Calculated properties

Task: estimate the DD-PBE0 on HSE06 geometries result for a substitutional Ru impurity in Ge (at the measured lattice, charge -1, spin 1/2, about C3v symmetry, nucleus: Ru with 4 Ge at 2.34 to 2.37 Å, part of the defect and with the most spin) (remark: sensitive to the k-mesh).
Answer: integrated spin magnetization in the atom's Voronoi volume 0.293 electrons

Q: What does r²SCAN on HSE06 geometries give for the Y–H complex (Y$_{La}$–H$_{i}$) in A-La$_{2}$O$_{3}$ (charge 0, spin 1/2, about Cs symmetry, nucleus: La with 7 O at 2.36 to 2.76 Å, 4.81 Å from the atom with the most spin, mean of 2 alike) (remark: this charge is never the stable one)?
A: The integrated spin magnetization in the atom's Voronoi volume is 0.004 electrons.

Task: estimate the r²SCAN on HSE06 geometries result for the Au–S complex (Au$_{Si}$–S$_{Si}$) in Si (charge +1, spin 1, about C3v symmetry, nucleus: Si with 4 Si at 2.35 to 2.36 Å, 5.93 Å from the atom with the most spin, mean of 6 alike) (remark: the ground state is unsure).
Answer: integrated spin magnetization in the atom's Voronoi volume 0.036 electrons

Task: estimate the r²SCAN on HSE06 geometries result for the F–W complex (F$_{O}$–W$_{Hf}$) in ordered Hf$_{0.5}$Zr$_{0.5}$O$_{2}$ [No. 7] (polar orthorhombic phase, Hf and Zr in alternate (001) planes, charge +1, spin 1, on the O site with 2 Hf and 1 Zr at a mean 2.11 Å, about C1 symmetry, nucleus: W with 6 O at 2.02 to 2.22 Å and 1 F at 2.14 Å, part of the defect and with the most spin).
Answer: integrated spin magnetization in the atom's Voronoi volume 1.488 electrons

Q: What does DD-PBE0 on HSE06 geometries give for Sr on Hf's site next to Ta on Hf's site in HfO2 [Pca21] (charge -2, spin 1/2, about C1 symmetry, nucleus: Hf with 7 O at 1.95 to 2.28 Å, 3.96 Å from the atom with the most spin) (remark: the electron may be partly the host's own)?
A: The integrated spin magnetization in the atom's Voronoi volume is 0.005 electrons.

Task: estimate the DD-PBE0 on HSE06 geometries result for Pd on Si's site in 4H-SiC [P63mc] (4H polytype, charge -2, spin 1, on the hexagonal site of Si, about C3v symmetry, nucleus: Si with 4 C at 1.80 to 1.90 Å, 3.08 Å from the atom with the most spin, mean of 3 alike) (remark: the ground state is unsure).
Answer: integrated spin magnetization in the atom's Voronoi volume 0.010 electrons

Task: estimate the PBEsol on HSE06 geometries result for Te on P's site next to a vacancy of P in zinc-blende GaP [F-43m] (charge +1, spin 1/2, about C1 symmetry, nucleus: Ga with 3 P at 2.36 to 2.44 Å and 1 Ga at 2.70 Å, 3.74 Å from the atom with the most spin) (remark: this charge is never the stable one).
Answer: integrated spin magnetization in the atom's Voronoi volume 0.053 electrons

Q: What does r²SCAN on HSE06 geometries give for a Co dopant on an Al site in AlN (charge -2, spin 1, about C1 symmetry, nucleus: Co with 4 N at 2.06 to 2.14 Å, part of the defect and with the most spin)?
A: The integrated spin magnetization in the atom's Voronoi volume is 1.900 electrons.

Q: What does PBEsol on HSE06 geometries give for the B–Hf complex (B$_{Si}$–Hf$_{Si}$) in beta-Si$_{3}$N$_{4}$ [No. 176] (charge 0, spin 1/2, about Cs symmetry, nucleus: Si with 4 N at 1.73 to 1.76 Å, 3.2 Å from the atom with the most spin, mean of 2 alike)?
A: The integrated spin magnetization in the atom's Voronoi volume is 0.002 electrons.

Task: estimate the r²SCAN on HSE06 geometries result for the Si–vacancy complex (Si$_{As}$–V$_{As}$) in GaAs (charge +1, spin 1/2, about Cs symmetry, nucleus: Si with 4 Ga at 2.35 to 2.42 Å, part of the defect, 6.15 Å from the atom with the most spin) (remark: this charge is never the stable one).
Answer: integrated spin magnetization in the atom's Voronoi volume 0.002 electrons

Q: What does DD-PBE0 on HSE06 geometries give for the C–C complex (C$_{P}$–C$_{P}$) in InP (charge +1, spin 1/2, about Cs symmetry, nucleus: In with 1 C at 2.35 Å, 2 P at 2.61 Å and 1 In at 3.08 Å, 3.75 Å from the atom with the most spin) (remark: this charge is never the stable one)?
A: The integrated spin magnetization in the atom's Voronoi volume is 0.085 electrons.

Q: What does DFT-HSE06 give for the F–P complex (F$_{O}$–P$_{Si}$) in Si$_{2}$N$_{2}$O [No. 36] (charge +1, spin 1/2, about C1 symmetry, nucleus: P with 3 N at 1.64 to 1.65 Å, part of the defect and with the most spin)?
A: The integrated spin magnetization in the atom's Voronoi volume is 0.534 electrons, the site-projected net spin of s character (PAW sphere) is 0.086 electrons, the l = 1 component of the spin population in the atom's PAW sphere is 0.232 electrons and the d-orbital spin population in the atom's PAW sphere is 0.033 electrons.